DFT results

- amorphous InGaZnO4 (cooled at 270 K/ps), Zn atom (bonded to 5 O; 3.87 Å from the defect) at an O vacancy holding one H (charge +1; as H on metal; the missing O was bonded to 2 In and 1 Ga; nearest metals Ga at 1.9 Å, In at 2.1 Å, In at 2.5 Å, Ga at 3.5 Å and In at 3.5 Å): r²SCAN (remark: such values missed their lab check; a learned potential made the glass) ⁶⁷Zn quadrupolar coupling constant C_Q 25.1 MHz, EFG tensor asymmetry 0.48
- a-In-Zn-O (cation ratio In:Zn = 1:3), Zn atom (neighbours O at 1.89, 1.90, 2.11 and 2.26 Å; nearest metal Zn at 2.85 Å; 3.63 Å from the defect) at interstitial H (charge +1; as a hydroxyl; nearest metals Zn at 2.1 Å, Zn at 2.4 Å, In at 2.6 Å, In at 2.7 Å and Zn at 2.7 Å): HSE06 on r2SCAN geometries (remark: such values missed their lab check; a learned potential made the glass; includes a lasting rearrangement of the glass; the sign means little, as η is near 1) ⁶⁷Zn quadrupolar coupling constant C_Q -40.2 MHz, EFG tensor asymmetry 0.95
- a-InGaZnO (In:Ga:Zn = 5:1:6), Zn atom (bonded to 3 O and 1 H; to 4 O without the defect; 1.72 Å from the defect) at an O vacancy holding one H (charge -1; as H on metal; the missing O was bonded to 1 In, 1 Ga and 1 Zn; nearest metals In at 1.7 Å, In at 2.0 Å, In at 2.3 Å, Zn at 2.3 Å and Zn at 3.7 Å): LAK on r2SCAN geometries (remark: such values missed their lab check; a learned potential made the glass; the structure isn't a minimum in HSE06; metals trap two of the electrons, and in HSE06 such forms are almost never as stable as charge +1) ⁶⁷Zn quadrupolar coupling constant C_Q 33.8 MHz
- a-InGaZnO (In:Ga:Zn = 1:1:4), Zn atom (bonded to 4 O; 2.53 Å from the defect) at an O vacancy holding one H (charge +1; as H on metal; the missing O was bonded to 1 In and 3 Zn; nearest metals Zn at 1.7 Å, Zn at 1.9 Å, In at 2.2 Å, Zn at 2.5 Å and Ga at 3.6 Å): HSE06 on r2SCAN geometries (remark: such values missed their lab check; a learned potential made the glass) ⁶⁷Zn quadrupolar coupling constant C_Q 26.9 MHz
- a-Ga-Zn-O (cation ratio Ga:Zn = 1:2), Zn atom (bonded to 4 O; 3.23 Å from the defect) at interstitial H (charge +1; as a hydroxyl; nearest metals Zn at 2.3 Å, Zn at 2.4 Å, Ga at 2.5 Å, Zn at 2.5 Å and Zn at 2.6 Å): HSE06 on r2SCAN geometries (remark: such values missed their lab check; a learned potential made the glass) ⁶⁷Zn quadrupolar coupling constant C_Q 12.1 MHz
- a-InGaZnO (In:Ga:Zn = 1:3:6), Zn atom (bonded to 4 O; 3.80 Å from the defect) at interstitial H (charge -1; as H on metal; nearest metals Ga at 1.6 Å, Zn at 2.0 Å, Zn at 2.1 Å, Zn at 3.2 Å and Zn at 3.3 Å): r²SCAN (remark: such values missed their lab check; a learned potential made the glass; usually not the lowest form at this charge) ⁶⁷Zn quadrupolar coupling constant C_Q 16.5 MHz, EFG tensor asymmetry 0.40
- a-InGaZnO (In:Ga:Zn = 1:1:2), Zn atom (bonded to 4 O at 1.93 to 2.09 Å) (the lower in coupling of 2 such), undefected host, quenched structure no. 6: HSE06 on r2SCAN geometries (remark: such values missed their lab check; a learned potential made the glass) ⁶⁷Zn quadrupolar coupling constant C_Q 18.5 MHz
- amorphous In-Ga-Zn oxide (In:Ga:Zn = 3:1:2), Zn atom (bonded to 4 O; 3.82 Å from the defect) at an O vacancy holding one H (charge -1; as H on metal; the missing O was bonded to 2 In, 1 Ga and 1 Zn; nearest metals Zn at 1.9 Å, Ga at 2.0 Å, In at 2.1 Å, In at 2.4 Å and Ga at 3.4 Å): r²SCAN (remark: such values missed their lab check; a learned potential made the glass; it may ionize in a larger cell; metals trap two of the electrons, and in HSE06 such forms are almost never as stable as charge +1) ⁶⁷Zn quadrupolar coupling constant C_Q -19.9 MHz, EFG tensor asymmetry 0.32